Computed values

Q: What does r²SCAN+rVV10 give for cesium rubidium silver chloride (CsRbAgCl4) (space group Cmcm, no. 63)?
A: The bare conduction-electron plasma energy Ep is 1.79 eV, the lowest unscreened intraband plasma energy over electric-field directions is 0.28 eV, the position of the lowest plasmon resonance is 1.61 eV, the transparency bandwidth above the plasmon resonance is 0.16 eV, the solar absorptance of an opaque sample is 71 % and the visible transmittance T_vis at a film thickness of 10 nm is 92 %.

Task: estimate the r2SCAN meta-GGA result for CuPdSe3 (space group P21/m).
Answer: bare conduction-electron plasma energy Ep 2.61 eV, lowest unscreened intraband plasma energy over electric-field directions 1.45 eV, position of the lowest plasmon resonance 18.53 eV, quasi-static Q_LSPR (−ε1/ε2) at 633 nm 0.35, solar absorptance of an opaque sample 40 % and visible transmittance T_vis at a film thickness of 10 nm 28 %

Q: What does r2SCAN meta-GGA give for intermetallic VPdPt2 (space group I4/mmm, no. 139)?
A: The bare conduction-electron plasma energy Ep is 4.64 eV, the lowest unscreened intraband plasma energy over electric-field directions is 3.45 eV, the position of the lowest plasmon resonance is 22.22 eV, the quasi-static Q_LSPR (−ε1/ε2) at 633 nm is 0.04, the solar absorptance of an opaque sample is 33 % and the visible transmittance T_vis at a film thickness of 10 nm is 11 %.

Q: What does r2SCAN meta-GGA give for intermetallic Sc3ZrNi4 (space group R-3m, no. 166)?
A: The bare conduction-electron plasma energy Ep is 5.07 eV, the lowest unscreened intraband plasma energy over electric-field directions is 4.81 eV, the position of the lowest plasmon resonance is 13.64 eV, the solar absorptance of an opaque sample is 42 %, the visible transmittance T_vis at a film thickness of 10 nm is 41 % and the bandwidth of hyperbolic dispersion is 0.00 eV.

Q: What does r2SCAN meta-GGA give for intermetallic Sc2CoAl8 (space group P4/mmm, no. 123)?
A: The bare conduction-electron plasma energy Ep is 4.39 eV, the lowest unscreened intraband plasma energy over electric-field directions is 2.79 eV, the position of the lowest plasmon resonance is 16.03 eV, the solar absorptance of an opaque sample is 43 %, the visible transmittance T_vis at a film thickness of 10 nm is 17 % and the bandwidth of hyperbolic dispersion is 0.00 eV.

Q: What does r2SCAN meta-GGA give for Nb2W (space group Fmmm)?
A: The bare conduction-electron plasma energy Ep is 7.82 eV, the lowest unscreened intraband plasma energy over electric-field directions is 7.42 eV, the position of the lowest plasmon resonance is 10.62 eV, the quasi-static Q_LSPR (−ε1/ε2) at 633 nm is 0.14, the solar absorptance of an opaque sample is 32 % and the visible transmittance T_vis at a film thickness of 10 nm is 19 %.

Q: What does r2SCAN meta-GGA give for intermetallic Nd4MgRu (space group F-43m, no. 216)?
A: The bare conduction-electron plasma energy Ep is 1.29 eV, the position of the lowest plasmon resonance is 11.42 eV, the quasi-static Q_LSPR (−ε1/ε2) at 633 nm is 0.09, the solar absorptance of an opaque sample is 38 %, the visible transmittance T_vis at a film thickness of 10 nm is 19 % and the average interband ε₂ between 800 and 2500 nm is 51.

Task: estimate the r2SCAN meta-GGA result for Zn2Ga9Al (space group P4/mmm).
Answer: bare conduction-electron plasma energy Ep 11.50 eV, lowest unscreened intraband plasma energy over electric-field directions 11.06 eV, position of the lowest plasmon resonance 13.71 eV, quasi-static Q_LSPR (−ε1/ε2) at 633 nm 2.5, solar absorptance of an opaque sample 7 % and visible transmittance T_vis at a film thickness of 10 nm 10 %

Task: estimate the r2SCAN meta-GGA result for barium palladium tin arsenide (Ba2Pd6SnAs) (space group R-3m, no. 166).
Answer: bare conduction-electron plasma energy Ep 2.98 eV, lowest unscreened intraband plasma energy over electric-field directions 2.40 eV, position of the lowest plasmon resonance 10.33 eV, solar absorptance of an opaque sample 49 %, visible transmittance T_vis at a film thickness of 10 nm 30 % and bandwidth of hyperbolic dispersion 0.00 eV

Q: What does r²SCAN+rVV10 give for AuBa2Te2F2 (space group P-4m2, no. 115)?
A: The bare conduction-electron plasma energy Ep is 2.33 eV, the lowest unscreened intraband plasma energy over electric-field directions is 0.41 eV, the position of the lowest plasmon resonance is 1.13 eV, the transparency bandwidth above the plasmon resonance is 0.47 eV, the solar absorptance of an opaque sample is 75 % and the visible transmittance T_vis at a film thickness of 10 nm is 84 %.

Q: What does r2SCAN meta-GGA give for TaNbAuC (space group R3m)?
A: The bare conduction-electron plasma energy Ep is 4.92 eV, the lowest unscreened intraband plasma energy over electric-field directions is 4.47 eV, the position of the lowest plasmon resonance is 17.26 eV, the solar absorptance of an opaque sample is 45 %, the visible transmittance T_vis at a film thickness of 10 nm is 25 % and the bandwidth of hyperbolic dispersion is 0.00 eV.

Task: estimate the r2SCAN meta-GGA result for Ba2Pt6GaAl (space group R-3m).
Answer: bare conduction-electron plasma energy Ep 2.34 eV, lowest unscreened intraband plasma energy over electric-field directions 1.07 eV, position of the lowest plasmon resonance 10.36 eV, solar absorptance of an opaque sample 44 %, visible transmittance T_vis at a film thickness of 10 nm 28 % and bandwidth of hyperbolic dispersion 0.00 eV